Simulation summary

| Crystal | Case | Functional | Remark | ΔBE(Zn 2p) relative to the Zn mean in the defect-free film [eV] |
|---|---|---|---|---|
| amorphous InGaZnO4 (cooled at 270 K/ps) | Zn atom (neighbours O at 1.94, 2.02, 2.05, 2.15 and 2.19 Å; nearest metal Ga at 2.75 Å), defect-free, quenched sample 8 | HSE06 ΔSCF on r2SCAN geometries | not checked against measurements; a learned potential made the glass | -0.26 |